Calculated properties

r²SCAN predicts that BaRh6Ge4 (space group P-6m2) has an average Ba Bader charge of 1.19 e, an average Rh Bader charge of -0.38 e and an average Ge Bader charge of 0.27 e.
In the lab, Ce3Co11B4 (P6/mmm) shows a saturation moment per atom of 0.271 μB (20 K, neutron diffraction). r²SCAN gives Ce3Co11B4 (space group P6/mmm) a magnetization M of 0.4 μB per atom.
HSE predicts that Rb$_{3}$SnF$_{7}$ (space group Cm) has a theoretical energy gap of 6.5 eV.
r²SCAN gives Sr$_{3}$PtCu (space group P2$_{1}$/m) an elastic modulus c$_{44}$ of 19.0 GPa, an elastic modulus c$_{55}$ of 11.7 GPa, an elastic modulus c$_{66}$ of 13.2 GPa, an elastic modulus c$_{15}$ of 10.7 GPa, an elastic modulus c$_{25}$ of -4.5 GPa and an elastic modulus c$_{35}$ of -1.2 GPa.
r2SCAN+rVV10 gives Ca$_{5}$Bi$_{2}$As$_{2}$ (space group Cmce) a Fermi-level density of states g(E$_{F}$) in the presence of SOC of 0.32 per eV per atom.
r²SCAN predicts that Pd$_{3}$B (space group Pnma) has a 4d orbital population per Pd atom (occupied states) of 9.2, a centroid of the occupied Pd 4d PDOS (E$_{F}$ = 0) of -3.15 eV, a 2p orbital population per B atom (occupied states) of 2.3 and a centroid of the occupied B 2p PDOS (E$_{F}$ = 0) of -4.80 eV.
r2SCAN shifted to the HSE06 gap gives BiSbTeO6 (space group P-31c) a refractive index in the long-wavelength limit of 2.39, an electronic dielectric constant of 5.72, a real refractive index (589 nm) of 2.58, a long-wavelength birefringence of 0.089, a Δn at 589 nm of 0.017 and an absorption threshold for vertical transitions at α = 1 μm⁻¹ of 2.39 eV.
r²SCAN gives Ag$_{4}$Se$_{2}$F (space group Cmcm) a volume-normalised absorption cross-section of a small spherical particle in water over 400–700 nm of 11 μm²/μm³ and a volume-normalised absorption cross-section of a small spherical particle in water over 700–1350 nm of 13 μm²/μm³.
r²SCAN predicts that La$_{2}$YNi$_{2}$ (space group Cmmm) has a V/N of 25 Å³ per atom.
r²SCAN predicts that Ca$_{2}$RhPt$_{3}$Sb$_{4}$ (space group P-4m2) has a Drude plasma energy ħΩ_p of 3.91 eV, a r.m.s. Fermi speed of 4.72 ×10⁵ m/s, a product of resistivity and mean free path of 16.9 ×10⁻¹⁶ Ω m², a lowest Drude plasma frequency of 3.07 eV, a maximum plasma energy ħω_p of 4.27 eV and a ρ × λ (best axis) of 13.6 ×10⁻¹⁶ Ω m².
r2SCAN+rVV10 predicts that C20H18FeO (space group P21) has an electron effective mass m$_{n}$* (density of states) of 5.2 m0, an effective conduction band density of states (300 K) of 3e+20 cm^-3, an energy separation to the next conduction band of 0.00 eV, a hole DOS mass m$_{dh}$ of 23 m0, a N$_{V}$ (300 K) of 2.8e+21 cm^-3 and an energy offset between the first and second valence bands of 0.00 eV.
r²SCAN predicts that Ag$_{2}$Cd(CO$_{3}$)$_{2}$ (space group R-3) has a ⟨V$_{Bader}$⟩(Ag) of 17.8 Å^3, a ⟨V$_{Bader}$⟩(Cd) of 14.1 Å^3, a ⟨V$_{Bader}$⟩(C) of 3.2 Å^3 and a ⟨V$_{Bader}$⟩(O) of 13.0 Å^3.